SrAg8Ga4 (space group P-1, No. 2), Cu_Ag (10-fold site), substituted fraction x = 1/16 by DFT (r2SCAN) → average DOS within approximately ±0.4 eV of the Fermi level 0.287 states/eV per atom
Nb3AlC (space group Cmcm, No. 63) by HISS → average DOS within approximately ±0.4 eV of the Fermi level 0.340 states/eV per atom
Zr2TiMoC4 (space group R3m, No. 160) by TPSS → average DOS within approximately ±0.4 eV of the Fermi level 0.290 states/eV per atom
HfTiAg2 (space group P4mm, No. 99), Nb_Hf, substituted fraction x = 1/8 by DFT (r2SCAN) → average DOS within approximately ±0.4 eV of the Fermi level 0.550 states/eV per atom
Ba3SnN (space group Pm-3m, No. 221), Sn_i×, supercell of 40 atoms by hybrid DFT (HSE06) → average DOS within approximately ±0.4 eV of the Fermi level 0.696 states/eV per atom
MgNi4Sb (space group F-43m, No. 216), Zn_Mg, substituted fraction x = 1/4 by DFT-PBEsol → average DOS within approximately ±0.4 eV of the Fermi level 1.005 states/eV per atom
Ta3W3Mo2 (space group Amm2, No. 38), Mo_Ta× (next to 2 Mo, 2 Ta and 4 W), supercell of 32 atoms by DFT-PBEsol → average DOS within approximately ±0.4 eV of the Fermi level 0.511 states/eV per atom
Mo2Ga2C (space group P6_3/mmc, No. 194) by hybrid DFT (HSE06) → average DOS within approximately ±0.4 eV of the Fermi level 0.318 states/eV per atom
Sc4InN3 (space group P6_3/mmc, No. 194), Sc_In×, supercell of 48 atoms by hybrid DFT (HSE06) → average DOS within approximately ±0.4 eV of the Fermi level 0.269 states/eV per atom
AuAg2 (space group I4/mmm, No. 139), Cu_Ag, substituted fraction x = 1/18 by MVS → average DOS within approximately ±0.4 eV of the Fermi level 0.273 states/eV per atom
Hf2Ti3Rh (space group R-3m, No. 166), Ti_Hf×, supercell of 24 atoms by WC → average DOS within approximately ±0.4 eV of the Fermi level 1.261 states/eV per atom
Sc2ZrGa2 (space group P4/mbm), Sn substituting for Ga, 1 in 12 by DFT-PBEsol → average DOS within approximately ±0.4 eV of the Fermi level 1.088 states/eV per atom
Nb6InS8 (space group P3, No. 143), Se_S (site 4 of 4), 6.25% Se substitution by optB88-vdW → average DOS within approximately ±0.4 eV of the Fermi level 0.321 states/eV per atom
Sr3Rh2Zn (space group R-3c, No. 167) by hybrid DFT (HSE06) (remark: doubtful: the average over energy may be far from the value at the Fermi level itself, and can even change the other way) → average DOS within approximately ±0.4 eV of the Fermi level 0.357 states/eV per atom
alpha-MoB2 (space group P6/mmm), Zr substituting for Mo, 12.5% Zr by DFT-PBEsol → average DOS within approximately ±0.4 eV of the Fermi level 0.443 states/eV per atom
Al (space group P4132) by DFT-PBEsol → average DOS within approximately ±0.4 eV of the Fermi level 0.393 states/eV per atom
Sr2MgGa3Sn4 (space group C222) by DFT (LDA) → average DOS within approximately ±0.4 eV of the Fermi level 0.405 states/eV per atom
SnSi4C2Ge3 (space group Cm, No. 8), C_Si× (next to 1 C), supercell of 30 atoms by hybrid DFT (HSE06) → average DOS within approximately ±0.4 eV of the Fermi level 0.089 states/eV per atom
La2Zn3Ge (space group Pmm2, No. 25) by DFT (r2SCAN) → average DOS within approximately ±0.4 eV of the Fermi level 0.769 states/eV per atom
TaNb2WS8 (space group Pmm2) by TASK → average DOS within approximately ±0.4 eV of the Fermi level 0.459 states/eV per atom
NbTi3O8 (space group Cm, No. 8), V_O× (site 3 of 8), supercell of 36 atoms by DFT (r2SCAN) → average DOS within approximately ±0.4 eV of the Fermi level 0.472 states/eV per atom
Cu3Au-type Ni3Sn by r²SCAN-L → average DOS within approximately ±0.4 eV of the Fermi level 0.830 states/eV per atom
Ti6VSb2 (space group P-62m), neutral Sb vacancy, 27-atom cell by DFT-PBEsol → average DOS within approximately ±0.4 eV of the Fermi level 1.120 states/eV per atom
Sc3Ir2Cu (space group P4/mmm), neutral Ir-on-Sc antisite (14-fold site), 24-atom cell by hybrid DFT (HSE06) → average DOS within approximately ±0.4 eV of the Fermi level 0.345 states/eV per atom